Simulation summary

## LaYAgAl (#99)
BLYP results
remark: doubtful: it includes the strain energy of another functional's geometry
E_f: -0.39 eV per atom

## PbHgSe2 (I-42d)
B1WC results
average volume per atom: 33.4 Å3/atom

## LaAuIn5 (#123)
WC results
computed band gap E_g: 0.00 eV

## Ag3CoCu6Al2 (#8), lattice parameters set to Ru3CoCu6Al2 values
HSE03 results
N(E) within ~0.4 eV of E_F: 0.257 states/eV per atom
electron spin polarization in an energy window around E_F: -5.50 %
largest on-site spin moment: 1.988 μ_B

## GeTe3 (#123)
MACE-MPA-0 (machine-learned potential) results
average volume per atom: 30.1 Å3/atom

## TiFe2In (#123)
GGA-PBEsol results
average volume per atom: 13.5 Å3/atom

## TiCo4Cu (#216)
GGA-PBEsol results
N(E) within ~0.2 eV of E_F: 1.358 states/eV per atom
electron spin polarization in an energy window around E_F: -61.53 %
largest on-site spin moment: 1.086 μ_B

## EuNiSnGe2 (#107)
GGA-PBEsol results
E_f: -0.54 eV per atom

## Pb5SnZnSe7 (#160)
BEEF-vdW results
average volume per atom: 29.6 Å3/atom

## V2Nb2O7 (#12)
PBEsol+DMFT results
largest long-lived d-shell local moment in the paramagnetic state: 2.924 μ_B
maximum short-time (τ = 0) d-shell moment: 3.004 μ_B

## ZrGe2Si3N8 (#6)
HSE06@PBE results
computed minimum direct energy gap: 3.825 eV

## MoCu (Pmma)
LDA results
N(E) within ~0.2 eV of E_F: 0.741 states/eV per atom
avg. Fermi velocity v_F: 4.045 10⁵ m/s